Calculated properties

With HSE06, we obtain for a defect pair of sodium incorporated on the magnesium sublattice and nitrogen incorporated on the oxygen sublattice in periclase (MgO) (charge +1, spin 1/2, about Cs symmetry, nucleus: Mg with 5 O at 1.93 to 2.15 Å and 1 N at 1.97 Å, 1.97 Å from the atom with the most spin) (remark: this charge is never the stable one; the isotropic part lacks core polarization) an isotropic ²⁵Mg hyperfine coupling a of 2.41 MHz and an axial ²⁵Mg hyperfine coupling b (A∥ = a + 2b) of -0.30 MHz.